DFT results

formula & symmetry & functional & result \\
\hline
AgCuCdSiS₄ & I-4 & an optimally tuned hybrid with spin-orbit coupling & calculated Eg 2.51 eV \\
Hf₃Al₃C₅ & P6₃/mmc & r²SCAN & bulk modulus 213 GPa \\